Computed values

Task: estimate the r²SCAN+rVV10 result for Ca3Al4 (Immm).
Answer: ΔHf -0.27 eV per atom

Q: What does DFT-r2SCAN give for ordered Hf0.2Ti0.8N (I4/mmm)?
A: The ΔHf is -1.91 eV per atom.

Q: What does DFT-HSE06 give for MgAl2SiN4 (Pmn21)?
A: The ΔHf is -1.38 eV per atom.

Q: What does DFT-r2SCAN give for AgScS2 (Fd-3m)?
A: The ΔHf is -1.40 eV per atom.

Task: estimate the r²SCAN+U result for V2P2O7 (P21/c).
Answer: ΔHf -2.45 eV per atom

Q: What does DFT-r2SCAN give for Cu3Zn2S5 (R3m)?
A: The ΔHf is -0.54 eV per atom.

Q: What does r²SCAN+U give for K2CuNpO6 (I4/m)?
A: The ΔHf is -2.06 eV per atom.

Q: What does r²SCAN+rVV10 give for ordered BaSb1.5As0.5 (Pm)?
A: The ΔHf is -0.89 eV per atom.

Q: What does r²SCAN+rVV10 give for YScTe6 (Amm2)?
A: The ΔHf is -0.94 eV per atom.

Task: estimate the r²SCAN+rVV10 result for CsSrAsSe4 (P212121).
Answer: ΔHf -1.08 eV per atom

Task: estimate the DFT-r2SCAN result for La4O5Te (P-3m1).
Answer: ΔHf -3.43 eV per atom

Task: estimate the r²SCAN+rVV10 result for TlCu3In7Te12I (R3).
Answer: ΔHf -0.36 eV per atom

Task: estimate the r²SCAN+U result for Nb6V3O11 (Cm).
Answer: ΔHf -2.44 eV per atom

Q: What does r²SCAN+U give for Ba2CuMoO6 (Cmc21)?
A: The ΔHf is -2.35 eV per atom.

Q: What does DFT-r2SCAN give for GeCl3 (R-3c)?
A: The ΔHf is -0.74 eV per atom.

Task: estimate the DFT-r2SCAN result for Ti3Rh5B2 (P4/mbm).
Answer: ΔHf -0.75 eV per atom

Task: estimate the DFT-r2SCAN result for YNb2N4 (Cmcm).
Answer: ΔHf -1.46 eV per atom

Q: What does DFT-r2SCAN give for GeSi7As6 (C2/m)?
A: The ΔHf is -0.08 eV per atom.

Q: What does DFT-r2SCAN give for LiBiS2 (I41/amd)?
A: The ΔHf is -0.84 eV per atom.

Q: What does DFT-r2SCAN give for RbTlZn3O4 (C2)?
A: The ΔHf is -1.39 eV per atom.

Task: estimate the r²SCAN+rVV10 result for BaIrP (P213).
Answer: ΔHf -1.09 eV per atom

Q: What does HSE06+D3 give for CdI (P63/mmc)?
A: The ΔHf is -0.42 eV per atom.

Task: estimate the DFT-r2SCAN result for Hf2Zr2Os2PdPtSb4 (Pmm2).
Answer: ΔHf -0.83 eV per atom

Task: estimate the DFT-r2SCAN result for FeIr5 (Cmmm).
Answer: ΔHf -0.06 eV per atom

Task: estimate the vdW-DF-cx result for MgSb2Te2Se2 (R-3m).
Answer: ΔHf -0.47 eV per atom

Task: estimate the DFT-r2SCAN result for V5WSi2 (Pmn21).
Answer: ΔHf -0.48 eV per atom

Q: What does r²SCAN+rVV10 give for ordered Ga2Ge0.5Si0.5Te (I-42m)?
A: The ΔHf is -0.19 eV per atom.

Q: What does r²SCAN+rVV10 give for ScTiH4 (R-3m)?
A: The ΔHf is -0.65 eV per atom.

Task: estimate the r²SCAN+rVV10 result for ordered Hf0.25Zr0.5Ti0.25O2 (P21).
Answer: ΔHf -3.68 eV per atom

Task: estimate the HSEsol result for NdWN3 (Pna21).
Answer: ΔHf -1.08 eV per atom

Q: What does DFT-PBEsol give for Hg3InS4 (I-42m)?
A: The ΔHf is -0.23 eV per atom.

Task: estimate the DFT-r2SCAN result for Ni3Sc12N12H2 (P21/m).
Answer: ΔHf -1.78 eV per atom